First-principles data

- corundum (Al2O3), Te(O), M_tot = 1 μ_B at q = +3, M_tot = 0 μ_B at q = +2, metastable state at q = +3: r2SCAN + one-dimensional multiphonon theory with HSE06 coupling (remark: one charge is never the lowest (negative U); the repulsion is overstated; depends on where the coupling is taken; such values missed their lab check badly, and real capture can be far faster) direct multiphonon capture cross-section at 300 K (hole capture at charge +2) 1.4e-20 cm²